{"compound": "RuO₄ on amorphous Si₂N₂O with 1.7 NH₂/nm², 3.4 OH/nm² and 3.4 NH/nm²", "system": "coverage 0.85 per nm², intact", "method": "r2SCAN+rVV10", "remark": "not checked against measurements; the gap nearly closes, so it's sensitive to the cell and method; one small patch, and a learned potential made the glass; the surface is metastable, as it has a lower form; at best metastable, as a reacted form is lower in r2SCAN+rVV10", "E_slab+ads − E_slab − E_ads,free [eV]": -0.57}
{"compound": "the reaction AlF3* → AlF2* + F* on Rh(211)", "method": "optB88-vdW//rev-vdW-DF2", "remark": "this method puts whole depositions too far uphill", "reaction energy with each species adsorbed separately [eV]": 0.58}